Q: What does PBEsol give for HgSbAs (P3m1)?
A: The volume is 24.7 Å³ per atom.

Task: estimate the HSE06 result for Pd₅Sn (C2/m).
Answer: D(E) averaged from about 0.4 eV below to about 0.4 eV above EF 0.441 states/eV per atom

Q: What does MACE-MPA-0 (machine-learned potential) give for a neutral Zn-on-Mg antisite (site 3 of 3) in Mg3Cd2Zn3O8 (P3m1) (48-atom cell, from the pure elements)?
A: The formation energy is 2.34 eV.

Task: estimate the r2SCAN result for the (10-11) surface of ScHf2Zr4 (R-3m) (8.2 Å film).
Answer: ⟨dNN⟩ 3.096 Å, slab thickness between the outermost nuclei 7.084 Å and minimum interatomic distance 3.045 Å

Q: What does r2SCAN give for the (110) face of Pt₄NiAg (P4/mmm) (d_slab = 3.9 Å)?
A: The net magnetic moment μ is 0.32 Bohr magnetons per atom.

Q: What does vdW-DF2 give for the (101) face of TaPd₅Al₄ (P4/mmm) (d_slab = 11.6 Å)?
A: The work function is 4.66 eV.

Q: What does AM05 give for MgTl₂SiSe₄ (I4̄2m)?
A: The CBM effective mass is 0.30 mₑ.

Task: estimate the LDA result for a neutral In-on-Sb antisite (In_{Sb}) (site 1 of 2) in ordered InP₀.₅Sb₀.₅ (P1) (32-atom supercell, elemental reference states) (remark: doubtful: it includes the strain energy of another functional's geometry).
Answer: formation energy 1.43 eV